Computed values

Crystal; Symmetry; Method; Bulk modulus K [GPa]
orthorhombic Mn3ZnB4; Pmmm; r2SCAN meta-GGA; 157
tetragonal NbPt12Ga3; P4/mmm; r2SCAN meta-GGA; 241
rhombohedral LaHf2NbC2N2; R-3m; r2SCAN meta-GGA; 233
tetragonal Ta2S; P4/nmm; r²SCAN+D4; 93
rhombohedral TlRh2O4; R-3m; r2SCAN meta-GGA; 85
rhombohedral Sc8Hf6N9; R-3m; r2SCAN meta-GGA; 172
MoFeSi; F-43m; r2SCAN meta-GGA; 235
B7AsP6; P3m1; r2SCAN meta-GGA; 165
tetragonal HoRh2P2; P4/nmm; r2SCAN meta-GGA; 180
triclinic Ca3HgZn2Al10Te20; P1; r2SCAN meta-GGA; 27
tetragonal Sr2Ir; I4/mcm; DFT (PBEsol); 45
LiNb8O10; Pmmm; r2SCAN meta-GGA; 234